Formula & Space group & Method & Remark & Result & experiment \\
\hline
α-GeSe & Pnma & rev-vdW-DF2 & - & formation energy per atom -0.25 eV/atom & formation enthalpy = -50.3 kJ/mol (298.15 K) \\
Sr3O(O2)2 & C2/m & r²SCAN & - & volume 14.9 A^3/atom & - \\
H2 Na1 Pd7 & Fm-3m, No. 225 & r²SCAN & the magnetic order is undecided & net magnetic moment μ 0.06 μB/atom & - \\
Li1 Mg2 Zr1 & P4/mmm, No. 123 & r²SCAN & - & volume 21.5 A^3/atom & - \\